First-principles data

## TaNi$_2$Pt (#139)
r2SCAN meta-GGA results
volume per atom: 13.3 Å³/atom